| Formula | Case | Theory | Remark | Change in n-type Schottky barrier height (doped − undoped) [eV] |
|---|---|---|---|---|
| P in place of Si at the interface of Er3Si5(11-21) on Si(001) | 1.69×10¹⁴ per cm² | DFT-HSE06 | a coarse k-mesh; a lone dopant may differ; an idealized interface; the same calculation in r2SCAN failed its lab check | -0.04 |
| Y substituting for Co at the sevenfold-coordinated CoSi₂(001)/Si(001) interface | 1.69×10¹⁴ atoms/cm² | DFT-HSE06 | another sort of site lies lower; a lone dopant may differ; an idealized interface; the same calculation in r2SCAN failed its lab check | -0.42 |
| N_C substitutional impurity at the interface between TiC(111) and 4H-SiC(0001) | 3.05×10¹⁴ atoms/cm² | DFT-r2SCAN | a lone dopant may differ; an idealized interface; this method failed its lab check on Si and Ge | 0.01 |
| Si in place of Ga at the interface of ZrB2(0001) on GaN(0001) | 0.71×10¹⁴ per cm² | DFT-r2SCAN | an idealized interface; this method failed its lab check on Si and Ge | -0.31 |
| In in place of Si at the interface of TiSi(010) on Si(110) | 0.8×10¹⁴ per cm² | DFT-r2SCAN | an idealized interface; this method failed its lab check | 0.04 |
| Al substituting for Si at the interface between Ti₃SiC₂(0001) and 4H-SiC(0001) | 0.76×10¹⁴ atoms/cm² | DFT-r2SCAN | an idealized interface; this method failed its lab check on Si and Ge | 0.32 |
| Se substituting for Ge at the NiGe(010)/Ge(001) interface | 1.55×10¹⁴ atoms/cm² | DFT-HSE06 | a coarse k-mesh; an idealized interface; the same calculation in r2SCAN failed its lab check | -0.02 |
| As in place of Si at the interface of WSi2(110) on Si(001) | 1.12×10¹⁴ per cm² | DFT-r2SCAN | a nearly equal site gives another shift; an idealized interface; this method failed its lab check | -0.21 |
| N in place of Si at the interface of CoSi2(001) on Si(001), with half a plane of Co | 1.69×10¹⁴ per cm² | DFT-HSE06 | another sort of site lies lower; a lone dopant may differ; an idealized interface; the same calculation in r2SCAN failed its lab check | -0.20 |
| substitutional Pd on the Ti site at the TiSi(010)/Si(110) interface | 0.8×10¹⁴ atoms/cm² | DFT-r2SCAN | another sort of site lies lower; a nearly equal site gives another shift; an idealized interface; this method failed its lab check | -0.01 |
| Te in place of N at the interface of ZrB2(0001) on GaN(0001) | 2.85×10¹⁴ per cm² | DFT-r2SCAN | carriers limit the shift; a lone dopant may differ; an idealized interface; this method failed its lab check on Si and Ge | -0.67 |
| substitutional Pt on the Ni site at the NiGe(212)/Ge(001) interface | 1.55×10¹⁴ atoms/cm² | DFT-r2SCAN | the Fermi level reaches a band edge; an idealized interface; this method failed its lab check | -0.01 |
| As substituting for Ge at the NiGe(212)/Ge(001) interface | 1.55×10¹⁴ atoms/cm² | DFT-r2SCAN | the Fermi level reaches a band edge; an idealized interface; this method failed its lab check | -0.10 |
| C54-TiSi₂(311)//Si(111) interface, Bi on Si site | 1.3×10¹⁴ atoms/cm² | DFT-r2SCAN | an idealized interface; this method failed its lab check | -0.11 |
| P in place of Ge at the interface of Al(001) on Ge(001) | 1.55×10¹⁴ per cm² | DFT-HSE06 | an idealized interface; the same calculation in r2SCAN failed its lab check | -0.04 |
| fluorine at an interfacial interstitial position in the NiSi(212)/Si(001) contact | 1.69×10¹⁴ atoms/cm² | DFT-HSE06 | another sort of site lies lower; a lone dopant may differ; an idealized interface; the same calculation in r2SCAN failed its lab check | 0.12 |